Relaxed structures from a DFT study of MgZnO2 (Pmc21) with In on 12.5% of the Zn sites (2.6×10²¹ cm⁻³); ordered alloy, periodic array of neutral dopants, at the undoped r2SCAN lattice

They can include metastable forms, forms that only their symmetry keeps from distorting, and reference structures, such as a clean host or a free molecule. Many lattices were held, and may come from another functional.

A doped cell (1 In, 8 Mg, 16 O and 7 Zn atoms), relaxed in r2SCAN on the undoped crystal's lattice:
32
Lattice="0 -5.614 5.1527 0 5.614 5.1527 -6.5291 0 -5.1527" pbc="T T T"
O -4.897 -1.85 -2.022
Zn -4.897 -1.837 -0.039
Mg -3.238 0.935 0.067
Zn -4.897 3.786 0.074
O -4.897 -3.763 0.501
O -4.897 1.865 0.541
O -6.524 -0.936 0.622
O -3.269 -0.936 0.622
O -1.612 1.86 0.596
In -4.897 -3.753 2.613
Zn -1.616 -3.734 2.572
Mg -0.033 -0.997 2.579
Mg -3.246 -0.926 2.579
Zn -4.897 1.878 2.554
Zn -1.648 1.88 2.572
Mg -3.232 4.617 2.579
O -6.524 0.933 3.146
O -3.27 0.933 3.146
O -3.178 -4.766 3.249
O -1.657 -1.874 3.178
O -4.897 -1.756 3.217
O -0.087 0.848 3.249
O -1.608 3.74 3.178
Mg -0.021 -4.67 5.101
Mg -3.244 0.944 5.101
Zn -1.629 -1.875 5.163
Mg -0.027 0.935 5.219
Zn -1.635 3.739 5.163
O -1.653 1.86 5.749
O -3.245 -0.898 5.772
O -0.019 4.716 5.772
Mg -0.019 -0.926 7.732
